Calculated properties

Calculations on MnPdO$_{4}$ in C2/m with r²SCAN+U+rVV10 yield a band gap pressure coefficient of -36.4 meV/GPa, a calculated ∂E$_{g}$/∂(ln V) of 1.61 eV, a calculated volume deformation potential of the minimum direct band gap of 1.11 eV, a volume scaling exponent of the magnetic moment of 0.13 and a B of 44.3 GPa.

Calculations on La$_{2}$Ag$_{3}$Ga$_{4}$Al in P$\bar{4}$m2 with DFT-r2SCAN yield a ΔE$_{f}$ of -0.48 eV per atom.

With DFT-r2SCAN, we obtain for Y$_{4}$Pt$_{2}$Ag in R$\bar{3}$m a ħω_p (intraband, unscreened) of 3.70 eV, a lowest-energy plasmon of 11.59 eV, a plasmonic FOM (−Re ε/Im ε) at 633 nm of 0.84, a solar absorptance of an opaque sample of 42 %, a T$_{lum}$ (film thickness 10 nm) of 54 % and a spectral extent of optical hyperbolicity of 0.00 eV.

Calculations on BiU$_{2}$N$_{2}$ in I4/mmm with DFT-HSE06 yield a calculated bandgap energy of 0.00 eV.

With DFT-r2SCAN, we obtain for Ca$_{4}$Pd$_{2}$PtAg in R$\bar{3}$m a DOS at the Fermi level of 0.23 per eV per atom.

Calculations on SrRu$_{2}$Ga$_{2}$C in P4/mmm with DFT-r2SCAN yield a ħω_p (intraband, unscreened) of 3.30 eV, a minimum unscreened plasma energy over polarizations of 3.14 eV, a lowest-energy plasmon of 15.14 eV, a plasmonic FOM (−Re ε/Im ε) at 633 nm of 0.03, a solar absorptance of an opaque sample of 48 % and a T$_{lum}$ (film thickness 10 nm) of 30 %.

With r²SCAN+rVV10, we obtain for Tl$_{2}$CeU$_{2}$S$_{6}$ in C2/m a site-resolved magnetic moment (Ce) of 0.98 Bohr magnetons and a site-resolved magnetic moment (U) of 2.24 Bohr magnetons.

With DFT-r2SCAN, we obtain for Er$_{2}$MgGe$_{2}$ in P4/mbm an Er 5d PDOS per atom integrated over occupied states of 2.3, an occupied Er 5d band center relative to the Fermi level of -2.28 eV, a Ge 4s PDOS per atom integrated over occupied states of 1.4, an occupied Ge 4s band center relative to the Fermi level of -8.93 eV, a Ge 4p PDOS per atom integrated over occupied states of 3.3 and an occupied Ge 4p band center relative to the Fermi level of -2.79 eV.

Calculations on CsRb2Cd2Cl7 in I4/mmm with r²SCAN+rVV10 yield an electric field gradient (EFG) V$_{zz}$ at cesium nuclei of 1.25 ×10²¹ V/m², a η of the EFG at Cs of 0.00, a Cs quadrupolar coupling constant C$_{Q}$ (absolute value) of 0.104 MHz, a max. NQR freq. (Cs) of 0.022 MHz, an electric field gradient (EFG) V$_{zz}$ at rubidium nuclei of -1.78 ×10²¹ V/m² and a η of the EFG at Rb of 0.00.

With DFT-r2SCAN, we obtain for Hf5Rh4Cu in P4/mmm an ε$_{2}$^inter(3 eV) of 7.5 and an ε$_{2}$^inter(5 eV) of 12.

Calculations on C$_{4}$H$_{6}$N$_{14}$Ni in P$\bar{1}$ with r²SCAN+rVV10 yield a saturation magnetization of 0.096 T.

With r²SCAN+rVV10, we obtain for Y$_{2}$OBr$_{3}$ in C2/m an average QTAIM charge of Y of 1.94 e, an average QTAIM charge of O of -1.49 e and an average QTAIM charge of Br of -0.75 e.

Calculations on Y$_{4}$Al$_{3}$ in P6/mmm with DFT-r2SCAN yield a compression modulus of 62 GPa.

With r²SCAN+rVV10, we obtain for palladium ditelluride in Pnnm an ε$_{2}$^inter(3 eV) of 10 and an ε$_{2}$^inter(5 eV) of 5.8.

With r²SCAN+rVV10, we obtain for PdSiSe$_{3}$ in C2/m a calculated smallest direct band-gap energy E$_{g}$,dir of 1.41 eV.

With r²SCAN+rVV10, we obtain for K$_{4}$TlBr$_{5}$ in Immm a cell volume per atom of 35.2 Å3/atom.

Calculations on Ag$_{2}$PdPt$_{3}$S$_{8}$ in P2/m with DFT-r2SCAN yield an energy offset between the first and second valence bands of 0.43 eV.

Calculations on K$_{2}$Se$_{5}$S$_{4}$ in P1 with r²SCAN+rVV10 yield a calculated bandgap energy of 1.17 eV.

With r²SCAN+rVV10, we obtain for Rb$_{3}$AcTh$_{2}$Te$_{6}$ in C2/m a density of states at the Fermi level with spin-orbit coupling of 0.58 per eV per atom.

Calculations on Bi$_{2}$In$_{4}$S$_{9}$ in P2$_{1}$/m with r²SCAN+rVV10 yield a compression modulus of 38 GPa.

With DFT-r2SCAN, we obtain for NdAuSn in P6$_{3}$mc a density of states at the Fermi level with spin-orbit coupling of 0.14 per eV per atom.

Calculations on BiFeTaO$_{6}$ in P4$_{2}$nm with r²SCAN+U yield a mean atoms-in-molecules (AIM) basin volume for Bi of 15.1 Å^3, a mean atoms-in-molecules (AIM) basin volume for Fe of 7.8 Å^3, a mean atoms-in-molecules (AIM) basin volume for Ta of 9.2 Å^3 and a mean atoms-in-molecules (AIM) basin volume for O of 13.3 Å^3.

With DFT-r2SCAN, we obtain for TaV$_{3}$C$_{2}$As$_{2}$ in P3m1 a colour parameter L* of 77, an a* value of -1, a b* of 9 and a C* value in CIELAB color space of 9.

Calculations on Sc$_{5}$PdIn$_{4}$ in P4/mmm with DFT-r2SCAN yield an ε$_{2}$^inter(0.5 eV) of 43, an ε$_{2}$^inter(0.75 eV) of 32, an ε$_{2}$^inter(1 eV) of 26, an ε$_{2}$^inter(1.25 eV) of 21, an ε$_{2}$^inter(1.5 eV) of 16 and an ε$_{2}$^inter(2 eV) of 15.

With DFT-r2SCAN, we obtain for LaMgSi in C2/m an electric field gradient (EFG) V$_{zz}$ at lanthanum nuclei of 5.11 ×10²¹ V/m², a η of the EFG at La of 0.51, a La quadrupolar coupling constant C$_{Q}$ (absolute value) of 25.4 MHz, a max. NQR freq. (La) of 5.30 MHz, an electric field gradient (EFG) V$_{zz}$ at magnesium nuclei of -0.44 ×10²¹ V/m² and a η of the EFG at Mg of 0.65.

With DFT-r2SCAN, we obtain for Y$_{2}$NbCo$_{2}$ in Immm a Drude plasma frequency of 2.73 eV, a square root of the mean-square Fermi velocity of 2.74 ×10⁵ m/s, a ρ·λ of 19.9 ×10⁻¹⁶ Ω m², a minimum plasma frequency of 1.87 eV, a maximum Drude plasma frequency of 3.62 eV and a product of resistivity and electron mean free path along the most favourable axis of 12.0 ×10⁻¹⁶ Ω m².

With DFT-r2SCAN, we obtain for CuMn$_{5}$Se$_{8}$ in F$\bar{4}$3m a cell volume per atom of 21.4 Å3/atom.

Calculations on La$_{6}$Ir$_{3}$Ge in P2$_{1}$/m with DFT-r2SCAN yield a La 5d PDOS per atom integrated over occupied states of 2.1, an occupied La 5d band center relative to the Fermi level of -2.25 eV, a La 4f PDOS per atom integrated over occupied states of 0.2, an occupied La 4f band center relative to the Fermi level of -2.12 eV, an Ir 5d PDOS per atom integrated over occupied states of 8.0 and an occupied Ir 5d band center relative to the Fermi level of -2.68 eV.

With DFT-r2SCAN, we obtain for Zr$_{2}$Pd$_{2}$AgAuIn$_{2}$ in P$\bar{4}$m2 a cell volume per atom of 18.6 Å3/atom.

Calculations on Ca$_{2}$Pt$_{2}$Cu in Immm with DFT-r2SCAN yield a mean atoms-in-molecules (AIM) basin volume for Ca of 13.6 Å^3, a mean atoms-in-molecules (AIM) basin volume for Pt of 28.0 Å^3 and a mean atoms-in-molecules (AIM) basin volume for Cu of 18.2 Å^3.

Calculations on PdPtB in Fdd2 with DFT-r2SCAN yield a ρλ along the worst axis of 25.2 ×10⁻¹⁶ Ω m².

Calculations on CdGeO3 in C2/c with DFT-r2SCAN yield a ΔE$_{f}$ of -1.64 eV per atom.